Relaxed structures from a DFT study of interstitial O near the interface of ZrO2/SiO2 on Si(001)

They can include metastable forms and reference structures, such as a clean host or a free molecule. Learned potentials proposed many of the starting structures, and made any amorphous part.

A periodic cell (H4O130Si122Zr33), relaxed in r2SCAN:
289
Lattice="10.8885 0 0 0 10.8885 0 1.0815 -0.3679 38.1182" pbc="T T T"
O 8.287 8.167 0.183
O 2.852 2.781 0.276
Si 9.463 9.289 0.254
Si 1.942 7.056 0.365
Si 4.052 9.399 0.433
Si 3.964 3.968 0.489
Si 7.177 7.01 0.466
Si 1.605 1.761 0.556
Si 7.491 1.835 0.597
Si 9.166 3.61 0.667
Si 0.207 8.168 1.564
Si 8.464 0.044 1.718
Si 2.82 0.061 1.681
Si 5.655 2.822 1.704
Si 5.601 8.214 1.739
Si 8.266 5.43 1.811
Si 2.921 5.542 1.841
Si 0.072 2.799 1.935
Si 4.253 1.41 3.025
Si 9.739 6.83 3.025
Si 1.493 9.551 3.034
Si 6.998 9.602 3.05
Si 9.736 1.317 3.233
Si 6.902 4.147 3.196
Si 1.493 4.202 3.166
Si 4.304 6.867 3.174
Si 5.605 0.054 4.416
Si 2.891 2.769 4.42
Si 2.876 8.236 4.436
Si 8.359 8.203 4.391
Si 0.215 -0.028 4.524
Si 8.312 2.742 4.478
Si 0.146 5.537 4.504
Si 5.6 5.502 4.562
Si 1.563 1.4 5.821
Si 6.944 1.397 5.815
Si 4.211 4.115 5.836
Si 9.681 4.124 5.825
Si 1.527 6.886 5.823
Si 7.013 6.871 5.831
Si 9.691 9.528 5.825
Si 4.248 9.586 5.804
Si 8.324 0.032 7.143
Si 2.907 0.053 7.197
Si 5.592 2.759 7.17
Si 11.06 2.759 7.165
Si 2.868 5.506 7.166
Si 8.338 5.484 7.201
Si 5.618 8.223 7.169
Si 11.05 8.196 7.199
Si 9.673 1.394 8.51
Si 1.52 4.148 8.517
Si 6.946 4.115 8.531
Si 4.25 6.842 8.526
Si 1.525 9.563 8.535
Si 6.987 9.58 8.527
Si 4.269 1.411 8.558
Si 9.699 6.841 8.566
Si 5.652 0.05 9.894
Si 11.009 0.011 9.863
Si 8.295 2.74 9.881
Si 2.909 2.819 9.862
Si 5.599 5.477 9.898
Si 11.055 5.473 9.908
Si 2.904 8.211 9.89
Si 8.321 8.211 9.903
Si 1.515 1.418 11.096
Si 9.632 4.124 11.214
Si 1.536 6.848 11.248
Si 4.318 9.559 11.229
Si 6.976 1.385 11.315
Si 4.266 4.132 11.303
Si 6.946 6.852 11.25
Si 9.653 9.567 11.297
Si 2.936 0.129 12.409
Si 10.997 2.688 12.444
Si 2.913 5.536 12.634
Si 8.304 5.508 12.602
Si 11.055 8.201 12.604
Si 8.271 -0.013 12.728
Si 5.626 2.755 12.684
Si 5.637 8.197 12.674
Si 1.457 4.07 13.721
Si 1.636 9.641 13.726
Si 9.726 1.361 13.944
Si 4.227 1.343 13.967
Si 6.977 4.153 14.03
Si 9.682 6.86 13.987
Si 4.216 6.91 14.086
Si 6.947 9.51 14.2
Si 0.508 0.206 15.137
Si 2.55 2.549 15.073
Si 10.885 5.212 15.108
Si 8.669 3.005 15.211
Si 3.227 8.773 15.2
Si 5.027 10.42 15.273
Si 5.82 5.753 15.359
Si 8.179 7.882 15.526
O 1.51 1.406 15.631
O 9.789 4.112 15.706
O 6.999 6.791 15.798
H 0.788 5.832 16.192
O 2.962 3.436 16.373
O 8.062 2.252 16.523
O 11.097 10.201 16.484
O 2.393 8.591 16.629
H 5.287 -0.049 16.68
O 5.163 5.308 16.777
O 8.806 8.13 17.034
Si 1.192 9.326 17.454
Si 2.503 3.443 17.926
O 9.922 5.939 18.033
Si 7.827 2.68 18.067
O 6.387 3.427 18.123
O 0.994 4.051 18.079
Si 5.27 4.596 18.215
O 11.165 8.236 18.206
Si 9.713 7.53 18.255
O 2.547 1.921 18.427
O 9.173 3.486 18.506
O 1.883 10.274 18.552
O 3.746 4.208 18.657
Si 10.424 4.526 18.672
O 7.631 1.37 18.959
Si 1.97 0.767 19.369
O 5.857 5.559 19.379
O 9.034 7.802 19.725
O 11.368 1.261 19.829
O 6.696 10.038 20.029
O 10.655 4.742 20.246
Si 7.565 0.495 20.308
O 9.137 0.192 20.685
O 2.902 0.555 20.658
Si 6.31 5.138 20.888
Si 10.453 1.004 21.121
O 7.761 4.471 21.082
Si 9.177 7.996 21.34
Zr 5.918 8.717 21.306
O 5.227 4.059 21.485
O 6.996 1.268 21.604
O 6.309 6.577 21.641
O 4.039 8.131 21.681
O 10.312 8.979 21.812
Zr 9.631 4.44 21.858
O 3.218 5.674 21.931
O 10.068 2.367 21.974
O 2.702 3.143 22.128
O 9.31 6.563 22.136
O 7.805 8.507 22.113
O 11.367 0.342 22.318
Si 3.861 4.247 22.293
O 1.514 7.608 22.367
Si 3.029 7.172 22.489
Zr 2.841 0.993 22.579
O 5.512 10.053 22.699
O 11.216 4.822 23.142
Zr 0.733 9.218 23.273
O 4.593 1.607 23.407
O 2.675 9.947 23.38
Zr 6.519 0.85 23.488
Zr 7.533 6.662 23.462
O 6.364 4.999 23.896
O 1.652 1.827 23.997
O 3.898 4.307 23.983
O 8.794 4.892 23.981
Zr 10.402 1.56 24.067
O 8.42 1.957 24.092
O 3.424 7.235 24.139
Zr 1.769 3.885 24.168
O 5.919 7.609 24.315
Zr 4.447 9.274 24.419
Zr 10.439 6.065 24.731
O 10.669 10.597 24.792
O 8.79 7.442 24.884
O 11.469 7.948 24.913
O 6.329 10.228 25.032
Zr 7.425 3.693 25.118
O 6.311 1.971 25.202
Zr 5.026 5.894 25.189
O 10.891 3.163 25.276
O 3.815 0.149 25.436
O 1.439 5.569 25.361
Zr 4.32 2.306 25.519
O 2.558 3.264 26.056
O 5.459 4.041 26.2
Zr 2.16 7.308 26.23
O 3.79 8.679 26.299
O 6.867 6.028 26.398
O 9.926 5.838 26.64
O 3.72 6.001 26.724
O 8.718 9.633 26.738
Zr 8.438 7.444 26.93
Zr 6.821 10.299 26.941
Zr 10.637 10.309 26.865
O 9.955 1.358 26.989
O 7.906 3.65 27.044
Zr 0.915 2.692 27.124
O 1.504 0.774 27.162
O 1.437 9.126 27.169
O 4.348 1.525 27.342
Zr 3.237 10.523 27.339
O 6.669 8.371 27.555
O 7.09 1.12 28.033
Zr 6.553 4.863 28.138
O 10.134 7.815 28.119
O 1.677 6.56 28.183
Zr 8.783 2.332 28.297
O 10.371 3.708 28.305
O 5.176 10.25 28.321
Zr 3.349 5.151 28.626
O 2.072 3.518 28.718
O 8.257 5.989 28.706
Zr 10.244 5.776 28.782
O 4.917 3.689 28.863
O 5.186 6.349 28.954
O 10.645 10.237 29.023
Zr 5.335 1.616 29.09
Zr 0.994 8.487 29.185
O 3.063 9.153 29.186
Zr 5.458 8.333 29.27
O 3.17 1.082 29.503
O 7.425 3.42 29.677
O 8.947 1.449 30.11
O 7.214 8.663 30.175
O 11.133 6.975 30.36
O 11.49 1.719 30.594
Zr 2.284 2.65 30.585
O 3.059 5.093 30.588
O 5.231 0.579 30.797
Zr 10.349 0.134 30.858
Zr 3.518 10.4 30.86
O 9.965 4.336 30.978
O 1.183 9.499 31.11
O 4.679 8.668 31.211
Zr 8.362 3.093 31.432
Si 7.853 8.731 31.646
O 9.469 9.028 31.623
O 4.306 3.223 32.016
O 2.596 1.078 32.064
O 1.478 3.946 32.225
O 7.308 4.632 32.242
Si 10.848 4.541 32.347
Zr 11.299 7.887 32.284
O 7.511 7.35 32.431
O 9.091 0.997 32.506
O 2.542 7.13 32.471
O 7.177 9.987 32.479
Zr 3.314 5.051 32.585
O 6.769 1.917 32.672
O 10.803 6.039 32.901
O 5.213 6.187 32.929
Si 6.873 5.969 33.02
Si 7.674 0.504 33.087
Si 5.258 2.494 33.106
O 3.382 9.916 33.134
Zr 4.12 8.035 33.159
O 9.988 3.537 33.354
Si 3.088 0.572 33.505
O 4.551 1.21 33.796
O 11.087 8.863 34.035
O 5.361 3.61 34.313
O 2.693 5.248 34.479
O 7.396 5.891 34.558
O 7.567 0.34 34.686
O 2.037 0.825 34.673
Si 10.007 3.428 35.003
O 3.611 7.609 35.051
O 8.705 2.553 35.392
O 9.347 7.491 35.426
O 11.47 2.839 35.46
Si 2.559 6.463 35.55
Si 10.821 8.19 35.479
O 9.706 4.905 35.573
Si 8.582 6.088 35.645
O 1.052 7.046 35.66
Si 1.944 1.988 35.808
O 3.37 2.775 35.755
Si 4.969 3.11 35.833
Si 7.615 1.445 35.867
O 6.084 1.935 36.099
O 10.89 9.202 36.779
O 5.262 4.141 37.051
O 2.795 5.906 37.068
O 7.863 6.056 37.105
O 8.166 0.829 37.239
O 1.878 1.236 37.239
H 5.762 9.618 37.336
H 10.748 3.675 37.471
O 4.051 7.893 38.079

A periodic cell (H8O261Si244Zr66, charge -2), relaxed in HSE06:
579
Lattice="10.8885 10.8885 0 -10.8885 10.8885 0 1.0815 -0.3679 38.1182" pbc="T T T"
O -7.868 8.257 0
O -8.033 13.611 0.205
O 2.853 13.611 0.224
O -2.569 8.107 0.274
Si -1.423 9.257 0.309
Si -6.857 14.736 0.308
Si 4.029 14.736 0.32
O -2.572 18.993 0.264
Si -1.437 20.153 0.287
Si 1.597 1.718 0.441
Si 2.01 7.044 0.375
Si 1.999 17.939 0.397
Si -3.688 6.962 0.526
Si -6.78 9.385 0.46
Si 4.106 9.391 0.461
Si 1.592 12.613 0.469
Si -3.699 17.858 0.526
Si -1.713 3.567 0.644
Si -3.385 12.675 0.608
Si 7.501 12.677 0.59
Si -1.711 14.454 0.659
Si 0.251 8.133 1.572
Si 0.239 19.037 1.569
Si 3.024 5.458 1.735
Si -8.058 10.939 1.651
Si 2.828 10.938 1.661
Si 8.476 10.902 1.74
Si -5.217 13.667 1.688
Si 5.673 13.664 1.687
Si 3.02 16.348 1.744
Si -2.58 5.376 1.833
Si -5.253 8.185 1.779
Si 5.63 8.192 1.783
Si -2.406 10.899 1.752
Si -2.586 16.27 1.83
Si 0.1 2.753 1.877
Si 0.097 13.647 1.903
Si -1.1 6.785 3.021
Si -9.362 9.53 3.022
Si 1.528 9.522 3.027
Si -6.617 12.264 3.005
Si 4.273 12.265 3.01
Si -1.105 17.682 3.019
Si 1.558 4.153 3.085
Si -3.855 9.565 3.077
Si 7.032 9.571 3.077
Si 1.56 15.047 3.101
Si -1.108 1.288 3.215
Si -3.965 4.099 3.187
Si -6.552 6.796 3.153
Si 4.334 6.795 3.151
Si -1.109 12.174 3.23
Si -3.967 14.992 3.188
Si -7.98 8.188 4.409
Si -2.481 8.157 4.395
Si 2.91 8.184 4.415
Si -5.26 10.912 4.409
Si 5.63 10.914 4.414
Si -7.963 13.626 4.398
Si 2.929 13.626 4.406
Si -2.484 19.051 4.395
Si -2.54 2.703 4.462
Si 0.213 5.48 4.463
Si -10.633 10.833 4.516
Si 0.257 10.826 4.523
Si -2.544 13.593 4.466
Si 0.21 16.379 4.466
Si -5.248 5.462 4.56
Si 5.638 5.464 4.561
Si -1.156 4.086 5.796
Si 4.247 4.077 5.825
Si -3.832 6.829 5.826
Si 1.565 6.837 5.804
Si 7.055 6.832 5.825
Si -6.606 9.54 5.783
Si -1.153 9.489 5.821
Si 4.285 9.539 5.786
Si -3.911 12.247 5.805
Si 6.983 12.249 5.807
Si -9.285 12.257 5.807
Si 1.606 12.254 5.811
Si -1.158 14.978 5.796
Si 4.252 14.967 5.83
Si 1.567 17.734 5.803
Si -1.151 20.384 5.817
Si -2.527 10.88 7.135
Si 8.367 10.885 7.137
Si 0.213 2.724 7.154
Si -2.496 5.444 7.186
Si 2.908 5.468 7.159
Si -5.228 8.188 7.157
Si 0.206 8.151 7.189
Si 5.662 8.188 7.16
Si -7.939 10.904 7.179
Si 2.952 10.902 7.184
Si -5.257 13.614 7.16
Si 0.212 13.614 7.151
Si 5.639 13.615 7.166
Si -2.498 16.335 7.185
Si 2.911 16.362 7.157
Si 0.207 19.048 7.188
Si -1.171 1.362 8.5
Si -3.887 4.08 8.523
Si 1.559 4.11 8.512
Si -6.592 6.809 8.513
Si 4.294 6.806 8.511
Si -9.317 9.53 8.521
Si -3.863 9.542 8.522
Si 1.572 9.523 8.518
Si 7.032 9.544 8.52
Si -1.174 12.247 8.492
Si -6.578 12.263 8.544
Si 4.316 12.262 8.547
Si -3.894 14.967 8.514
Si 1.561 15.003 8.505
Si -1.145 6.801 8.56
Si -1.144 17.694 8.554
Si 0.167 10.863 9.843
Si 2.952 2.78 9.858
Si -5.237 5.446 9.885
Si 0.211 5.437 9.91
Si 5.648 5.443 9.881
Si -7.934 8.183 9.88
Si -2.525 8.172 9.898
Si 2.954 8.177 9.88
Si 8.369 8.175 9.898
Si -5.197 10.908 9.889
Si 5.702 10.908 9.889
Si 11.058 10.869 9.852
Si -2.547 13.592 9.868
Si 8.351 13.598 9.882
Si 2.954 13.675 9.851
Si 0.211 16.33 9.9
Si 1.561 1.38 11.097
Si 1.561 12.268 11.077
Si -1.202 4.088 11.228
Si -3.898 6.815 11.248
Si 1.587 6.816 11.239
Si 6.992 6.812 11.236
Si -6.53 9.533 11.225
Si 4.368 9.524 11.214
Si -1.21 14.975 11.2
Si 1.586 17.711 11.232
Si 4.316 4.1 11.289
Si -1.186 9.535 11.28
Si 9.707 9.537 11.285
Si -3.865 12.242 11.305
Si 7.029 12.245 11.31
Si 4.317 14.993 11.289
Si -7.919 10.976 12.424
Si 2.983 10.981 12.394
Si 0.16 13.539 12.426
Si 0.176 2.655 12.46
Si -2.547 5.471 12.611
Si 2.97 5.511 12.626
Si 0.217 8.172 12.592
Si -2.547 16.349 12.59
Si 2.965 16.407 12.619
Si 0.222 19.06 12.596
Si -5.203 8.179 12.663
Si 5.693 8.169 12.658
Si -2.562 10.843 12.714
Si 8.333 10.847 12.72
Si -5.212 13.616 12.678
Si 5.679 13.62 12.678
Si 1.533 4.046 13.733
Si 1.685 9.608 13.717
Si 1.514 14.93 13.688
Si -9.218 9.604 13.76
Si -1.107 12.212 13.928
Si 4.277 12.203 13.94
Si 9.788 12.208 13.948
Si -1.157 17.704 13.946
Si -1.153 6.831 13.971
Si -6.612 12.208 13.953
Si -3.868 15.005 14.039
Si -6.636 6.918 14.073
Si 4.272 6.896 14.073
Si 7.011 15.01 14.051
Si -3.877 9.476 14.185
Si 7.011 9.474 14.175
Si 2.622 2.528 15.101
Si 0.048 5.183 15.094
Si 0.569 11.071 15.129
Si 2.606 13.418 15.052
Si 0.045 16.06 15.072
Si 0.565 0.183 15.182
Si -2.164 2.963 15.21
Si -7.606 8.779 15.234
Si 3.283 8.759 15.19
Si -5.789 10.406 15.248
Si 5.093 10.396 15.238
Si -2.167 13.844 15.212
Si -5.035 5.765 15.347
Si 5.875 5.743 15.359
Si 8.255 7.843 15.498
Si -2.64 7.851 15.53
O 1.563 1.396 15.61
O 1.558 12.285 15.59
O -1.052 4.086 15.667
O -1.048 14.963 15.661
O -3.822 6.765 15.773
O 7.071 6.765 15.778
H 0.822 5.797 16.192
H 0.839 16.679 16.153
O 3.012 14.304 16.349
O 3.033 3.338 16.439
O 0.294 10.201 16.488
O -2.731 13.086 16.538
O 8.184 13.082 16.539
O 2.469 8.602 16.627
H -5.514 10.832 16.649
H 5.361 10.818 16.641
O 0.33 21.138 16.578
O 2.507 19.554 16.699
O 5.2 5.338 16.775
O 5.134 16.306 16.759
O -2.013 8.089 17.035
O -1.959 18.982 16.974
Si 1.276 9.333 17.47
Si 1.305 20.262 17.559
Si 2.577 14.31 17.91
O 6.499 14.451 17.905
Si 2.587 3.397 17.999
Si 7.882 13.618 18.042
O -4.424 14.339 18.022
O -0.827 16.819 18.011
O 1.077 4.02 18.119
O -0.862 5.936 18.061
Si -2.996 13.576 18.065
O 1.077 14.925 18.089
O 0.347 8.241 18.197
Si -5.54 15.496 18.206
Si 5.329 15.532 18.16
Si -1.077 18.402 18.23
O 0.361 19.142 18.228
Si -1.095 7.523 18.273
O 2.619 12.789 18.399
O -1.643 3.495 18.496
O -1.649 14.389 18.474
O 1.959 10.272 18.573
O -8.238 12.799 18.594
O 3.835 15.069 18.618
O 3.838 4.203 18.662
Si -0.38 4.516 18.706
O -8.901 10.276 18.705
Si -0.382 15.403 18.682
O -3.257 12.33 19.027
O 7.493 12.419 19.011
O -4.96 5.556 19.348
O 5.977 5.536 19.365
Si 2.055 11.661 19.386
Si -8.81 11.653 19.567
O -1.77 7.819 19.738
O -1.83 18.632 19.658
O 0.567 12.153 19.832
O 6.725 10.075 19.917
O 0.579 1.248 19.955
O -4.158 10.073 20.053
O -0.176 4.735 20.273
Si -3.255 11.404 20.347
Si 7.553 11.423 20.276
O -0.189 15.595 20.256
O 9.144 11.145 20.486
O -1.671 11.074 20.598
O 3.002 11.504 20.663
Si -4.514 5.186 20.87
O -7.918 11.473 20.889
Si -4.512 16.046 20.904
Si -0.488 1.016 21.126
O -3.068 4.532 21.113
O 4.125 8.136 21.087
Si -0.374 11.881 21.105
O -3.072 15.366 21.13
Zr 5.987 8.749 21.184
Si -1.657 18.842 21.274
Si -1.672 8.011 21.359
Zr -4.902 8.818 21.384
O -5.627 15.021 21.503
O 5.288 15.024 21.491
O 3.195 5.726 21.559
O -4.527 6.648 21.576
O 6.35 6.609 21.627
O -3.755 12.092 21.706
O 7.039 12.06 21.658
O -0.486 19.801 21.657
O 3.301 16.666 21.756
O -0.855 2.402 21.939
Zr -1.185 4.443 21.897
O -6.74 8.242 21.939
O -0.568 8.978 21.892
O -0.785 13.237 21.949
Zr -1.191 15.318 21.891
O 7.877 8.499 22.034
O -1.567 6.574 22.142
Si 3.168 7.269 22.068
O 1.68 7.826 22.061
O -3.05 8.556 22.117
O 2.805 14.086 22.128
O -1.531 17.422 22.096
O 2.849 3.146 22.216
Si 3.844 4.404 22.206
Si 3.894 15.249 22.248
O 0.501 11.194 22.297
O 1.572 18.552 22.264
O 11.041 11.151 22.404
Si 3.048 18.079 22.48
O 5.525 10.002 22.634
Zr 2.98 11.955 22.582
O -5.495 10.294 22.657
Zr -7.72 11.918 22.825
O 0.393 4.795 23.202
Zr 0.867 9.207 23.213
O 0.387 15.644 23.205
Zr 0.713 20.107 23.214
O 2.778 10.032 23.321
Zr -3.324 6.627 23.427
O -8.272 9.958 23.354
Zr -3.292 17.571 23.431
O 4.701 12.527 23.503
O 3.704 7.35 23.639
Zr 6.553 11.687 23.555
Zr -4.284 11.763 23.611
O -5.994 12.828 23.668
O 1.62 1.794 23.79
O 3.8 4.685 23.849
O -4.434 5.007 23.948
O 1.648 12.743 23.852
O 3.891 15.409 23.907
O -4.423 15.933 23.908
O -2.04 4.85 23.989
Zr -0.398 12.454 24.043
O -2.034 15.755 24.002
Zr -0.457 1.515 24.053
O -4.995 7.614 24.146
O 8.421 12.821 24.081
O -2.444 12.901 24.084
O 3.386 18.084 24.136
Zr 1.863 3.811 24.217
Zr 1.872 14.737 24.245
O 6.03 7.637 24.346
Zr -6.43 9.215 24.256
Zr 4.511 9.272 24.344
O 0.641 7.807 24.731
Zr -0.468 6.013 24.779
O 10.729 10.607 24.831
O -0.151 10.653 24.819
Zr -0.424 16.899 24.78
O -2.034 18.31 24.828
O 0.622 18.733 24.781
O -2.145 7.416 24.873
Zr 5.031 5.953 25.034
O -4.604 10.157 24.965
O 6.326 10.18 25.023
Zr -3.375 14.534 25.139
Zr 7.466 14.478 25.127
Zr 5.028 16.805 25.131
O -7.133 11.18 25.195
O 0.121 3.049 25.326
O 6.425 12.712 25.386
O 0.11 13.945 25.355
O 1.362 5.434 25.522
O 3.876 11.051 25.465
O 1.437 16.386 25.483
O -4.286 12.569 25.614
Zr 4.447 13.036 25.827
Zr -6.332 13.086 25.833
O 2.728 3.02 25.952
O 3.465 8.591 25.957
O 2.67 13.966 25.993
O -5.316 14.894 25.985
O -7.157 8.756 26.143
O 5.557 14.936 26.131
Zr 2.151 18.199 26.16
Zr 2.029 7.223 26.274
O 6.808 6.177 26.435
O -4.181 6.308 26.45
O 8.702 9.704 26.519
O 3.714 6.008 26.589
O -2.183 9.739 26.607
O -1.03 6.017 26.694
O -0.98 16.809 26.678
O 3.76 16.929 26.664
Zr -3.95 10.651 26.827
Zr 8.459 7.5 26.869
Zr -2.535 7.562 26.897
Zr 10.534 10.391 26.891
Zr -0.253 10.457 26.922
O 1.515 0.793 27.016
O -2.918 3.724 27.021
Zr 6.793 10.365 26.991
Zr -7.828 10.469 27.045
O -2.903 14.574 27.047
O 1.327 20.023 27.024
O 1.295 9.083 27.145
O 1.559 11.642 27.087
O 9.956 12.326 27.131
Zr 0.932 2.717 27.238
Zr 3.156 10.293 27.2
O -0.916 12.344 27.173
Zr 0.991 13.568 27.269
O -6.176 11.814 27.483
O 4.516 12.219 27.619
O -4.325 8.882 27.711
O 5.025 9.609 27.746
O 7.139 8.584 27.954
Zr -4.313 15.82 28.029
Zr 6.486 15.811 28.012
O -0.796 18.761 28.126
O -0.913 7.884 28.212
O 7.209 11.959 28.193
O 1.875 17.736 28.193
O -0.524 3.874 28.323
O 1.878 6.8 28.282
O -3.604 12.002 28.303
O 2.254 3.726 28.444
O -0.471 14.764 28.354
Zr 8.837 13.307 28.479
O 2.232 14.669 28.483
Zr 3.419 5.408 28.626
Zr -1.971 13.361 28.555
O -5.948 14.58 28.572
O -2.829 6.135 28.666
Zr 3.414 16.36 28.69
O -2.72 16.92 28.701
O 4.887 14.779 28.755
Zr -0.906 5.832 28.905
O 5.22 6.428 28.923
Zr -0.799 16.719 28.877
O -5.671 6.512 28.979
O -8.048 9.673 29.034
O -0.298 10.327 29.031
O 10.623 10.309 29.004
Zr 0.877 19.4 29.136
Zr 0.791 8.517 29.223
O 2.688 9.743 29.249
Zr -5.271 12.758 29.332
Zr 5.548 12.763 29.343
Zr 5.68 8.413 29.39
O 0.884 1.856 29.547
Zr -5.083 8.39 29.547
O 7.268 14.28 29.525
O 0.857 12.766 29.596
O -3.592 14.299 29.571
O -5.469 10.536 29.843
O -7.154 12.408 30.045
O 5.458 10.739 30.052
O 3.684 12.496 30.148
O 0.142 6.91 30.331
O 0.199 17.851 30.307
Zr 2.333 2.942 30.362
O 9.201 12.704 30.387
Zr 2.292 13.896 30.385
O 2.915 5.068 30.511
O 7.23 8.255 30.549
O -1.687 12.713 30.463
O -3.488 8.229 30.577
O 2.807 16.048 30.555
Zr -7.277 10.381 30.697
Zr 10.855 11.359 30.727
Zr 3.657 10.471 30.802
Zr -0.036 11.36 30.786
O -1.353 4.599 30.96
O -1.333 15.487 30.975
O -6.423 8.527 31.107
O 4.461 8.551 31.096
O 0.739 9.348 31.128
O 0.926 20.27 31.051
O -5.055 13.39 31.427
O 5.824 13.45 31.459
Zr 7.876 14.12 31.533
Zr -2.984 14.123 31.568
O 1.95 0.879 31.787
O 1.062 3.695 31.841
O 1.896 11.724 31.852
O 1.049 14.595 31.927
Si -3.193 8.426 32.148
Si 7.638 8.439 32.075
Si -0.313 4.473 32.176
Si -0.324 15.395 32.213
O 3.501 3.383 32.258
O -3.8 4.943 32.29
O 9.124 7.907 32.315
O 3.487 14.333 32.269
O -3.806 15.821 32.285
Zr 0.217 18.794 32.302
O 2.412 7.208 32.415
Zr 0.229 7.848 32.372
O 9.858 10.969 32.45
O -1.753 7.845 32.462
O -3.434 9.973 32.527
O 7.42 9.972 32.532
O -1.025 11.032 32.525
O 2.404 18.134 32.463
Zr 2.519 5.187 32.627
Si -6.064 13.489 32.697
Si 4.793 13.523 32.703
Zr 2.49 16.106 32.658
O 0.331 5.794 32.833
O 7.829 12.617 32.81
O 0.304 16.744 32.827
O -7.7 9.858 32.903
O -3.101 12.625 32.863
O -4.385 7.606 32.968
O 6.504 7.596 32.977
O 3.2 9.854 32.957
O 4.741 5.94 33.146
Zr 4.088 7.967 33.097
Si 8.393 11.141 33.101
Si -2.5 11.162 33.141
O -6.639 12.016 33.093
O 4.198 12.047 33.083
Zr -6.825 7.98 33.155
Si -8.155 11.384 33.172
Si 2.7 11.369 33.227
O 4.742 16.853 33.181
O -1.07 3.569 33.319
Si 6.384 5.949 33.289
Si -4.501 5.954 33.298
O -1.102 14.498 33.352
O -5.467 14.191 34.052
O 5.4 14.201 34.067
O 0.254 19.607 34.134
O 0.295 8.717 34.169
O 1.916 0.804 34.501
O 2.431 5.222 34.598
O 1.901 11.673 34.563
O 2.406 16.13 34.63
O -3.689 5.854 34.719
O 8.263 10.981 34.735
O -3.701 16.718 34.715
O -2.655 10.964 34.767
Si -0.889 3.438 34.958
O 3.43 7.629 34.993
Si -0.901 14.332 34.988
O 3.414 18.536 35.036
O 0.626 2.883 35.349
O 0.619 13.781 35.363
O -1.254 4.905 35.526
O -1.616 7.455 35.5
O -2.083 13.388 35.52
O 8.804 13.402 35.5
O -1.645 18.343 35.474
O 3.485 2.532 35.568
Si 2.465 6.475 35.613
Si -0.122 8.13 35.593
O 3.478 13.414 35.589
Si -5.783 13.683 35.573
Si 5.101 13.678 35.583
O -1.271 15.791 35.572
Si 2.434 17.38 35.642
Si -0.157 19.031 35.565
Si 1.959 1.944 35.654
Si -2.401 6.055 35.688
O 6.204 12.469 35.736
Si 1.948 12.84 35.687
Si -2.423 16.943 35.693
Si -3.083 12.135 35.782
Si 7.816 12.14 35.757
O -4.691 12.47 35.752
O 0.963 6.993 35.962
O 0.935 17.911 35.964
O -0.081 9.21 36.843
O -5.462 14.683 36.832
O 5.426 14.673 36.844
O -0.121 20.113 36.818
O 1.886 1.227 37.114
O 2.9 5.902 37.085
O 2.86 16.8 37.11
O -3.03 5.995 37.192
O 1.866 12.137 37.151
O -3.061 16.903 37.193
O -2.755 11.664 37.289
O 8.143 11.669 37.266
H -0.144 3.642 37.444
H -5.05 9.587 37.369
H 5.84 9.6 37.376
H -0.131 14.519 37.46
O 4.102 7.897 38.111
